Ag6Ba2GaZn in R-3m
functional: DFT-r2SCAN
mean Bader charge (Ba): 1.31 e
mean Bader charge (Ag): -0.46 e
mean Bader charge (Zn): 0.04 e
mean Bader charge (Ga): 0.09 e

Ir2LaZnZr in I-4m2
functional: DFT-r2SCAN
mean Bader charge (La): 1.57 e
mean Bader charge (Zr): 1.56 e
mean Bader charge (Ir): -1.60 e
mean Bader charge (Zn): 0.07 e

Ac2Br5 in P2_1/m
functional: r2SCAN+rVV10
mean Bader charge (Ac): 1.87 e
mean Bader charge (Br): -0.75 e

Au6Ba2CuIn in C2/m
functional: DFT-r2SCAN
mean Bader charge (Ba): 1.43 e
mean Bader charge (Cu): 0.25 e
mean Bader charge (Au): -0.62 e
mean Bader charge (In): 0.63 e

C4H8O2S2 in P21/c
functional: r2SCAN+rVV10
mean Bader charge (C): -0.16 e
mean Bader charge (H): 0.10 e
mean Bader charge (O): -1.34 e
mean Bader charge (S): 1.26 e

BiPt2Y5 in I4/mcm
functional: DFT-r2SCAN
mean Bader charge (Y): 1.48 e
mean Bader charge (Pt): -2.57 e
mean Bader charge (Bi): -2.09 e

Al3Sc2Zn in Fmmm
functional: DFT-r2SCAN
mean Bader charge (Sc): 1.38 e
mean Bader charge (Zn): -1.55 e
mean Bader charge (Al): -0.40 e

N2ScTi in R-3m
functional: DFT-r2SCAN
mean Bader charge (Sc): 1.79 e
mean Bader charge (Ti): 1.91 e
mean Bader charge (N): -1.85 e